[TASK] ULi4O5(110) surface (I4/m), 14.2-Å-thick slab: E_vac − E_VBM = 5.42 eV
[HISS] CaO4Cl2 (Ccce), isolated sheet, number of layers: 1: E_vac − E_VBM = 6.37 eV
[r²SCAN+D3(BJ)] ZrSn3Se8 (P2/m), sheet, 2 layers: E_vac − E_VBM = 6.20 eV
[PBEsol] BiAlSe, isolated sheet: E_vac − E_VBM = 4.38 eV
[vdW-DF3-opt1] Nb2Ca2O7(110) surface (C2/m), 16.4-Å-thick slab: E_vac − E_VBM = 6.80 eV
[PBEsol] AgCdInS3 (Cm), (010) surface, 4.1 Å film: E_vac − E_VBM = 5.65 eV
[HSE06] BiKTe2(11-20) surface (R-3m), 4.5-Å-thick slab: E_vac − E_VBM = 4.87 eV
[PBEsol] PbSnS2 (C2/m), (010) surface, 4.1 Å film: E_vac − E_VBM = 4.82 eV
[HSE12s] IrZnLa2O6(010) surface (P21/c), 8.6-Å-thick slab (remark: doubtful: this k-mesh is coarse for a metal): E_vac − E_VBM = 5.59 eV
[r2SCAN] SnScSr(100) surface (P4/nmm), 9.5-Å-thick slab: E_vac − E_VBM = 3.00 eV
[PBEsol] BiCa4Te2I(100) surface (I4/mmm), 9.5-Å-thick slab: E_vac − E_VBM = 3.94 eV
[PBEsol+D3] Cs2GeBr6 (Fm-3m), (110) surface, 3.8 Å film: E_vac − E_VBM = 6.00 eV